DFT results

Within r2SCAN, AlAcO3 (Pm-3m, #221) is found to have a shear modulus of 135 GPa and a Young's modulus of 331 GPa.
Within r2SCAN, orthorhombic MnCoSi (Pnma) is found to have a shear modulus of 93 GPa and a Young's modulus of 236 GPa.
CoNb2B2 (P4/mbm, #127) was studied in r2SCAN, where its shear modulus equals 174 GPa and its Young's modulus equals 425 GPa.
Within r2SCAN, Ga2AgNaO4 (P-3m1, #164) is found to have a shear modulus of 54 GPa and a Young's modulus of 144 GPa.
Within r2SCAN+U, TiMn3Li2O8 (C2/m, #12) is found to have a shear modulus of 67 GPa and a Young's modulus of 170 GPa.
Within r2SCAN, Ti8C5 (R-3m, #166) is found to have a shear modulus of 123 GPa and a Young's modulus of 300 GPa.
Within r2SCAN, Cr3Ta2B4 (P21/c, #14) is found to have a shear modulus of 225 GPa and a Young's modulus of 543 GPa.
Within r2SCAN, Ca4As2S (I-42d, #122) is found to have a shear modulus of 29 GPa and a Young's modulus of 73 GPa.